Computed values

## β-Si3N4(10-10) with 4.5 × 10¹⁴ NH2/cm² and 4.5 × 10¹⁴ NH/cm², etch step (*N)3Si(NH2) + HF(g) + NH3(g) → (*N)2SiF(NH2) + *NH + NH3(g) (HF breaking the Si-N back bond, with NH3 as the proton's relay), cell area 1.32 nm²
RPBE//r²SCAN+rVV10 results
remark: not checked against measurements
co-adsorption energy of both molecules before reaction (negative if bound): -0.71 eV
reaction energy (from the separated reactants to the separated products): -0.17 eV
reaction energy (from the separated reactants to the separated products, at the best site found): -0.45 eV

## hydrogen-passivated Si0.5Ge0.5(100)-2×1 surface with a single H bonded to every dimer atom, etch step (*Ge)(*Si)Ge(OH)2 + H2O(g) + H2O(g) → (*Ge)Ge(OH)3 + *SiH + H2O(g) (H2O breaking the Ge-Si back bond, with a second H2O as the proton's relay; once the site has reacted with 1 H2O), Ge centre, initial d(Ge–O) = 1.79, 1.80 Å, d(Ge–Si) = 2.40 Å, d(Ge–Ge) = 2.44 Å, breaking the bond initially 2.40 Å long, 1.22 nm² cell
HSE06-D3(BJ)//r²SCAN+rVV10 results
remark: not checked against measurements; one random arrangement of the alloy
co-adsorption energy of both molecules before reaction (negative if bound): -1.01 eV
reaction energy (from the separated reactants to the separated products): 0.14 eV
reaction energy (from the separated reactants to the adsorbed products, before desorption): -0.09 eV
desorption energy of the gaseous product: 0.23 eV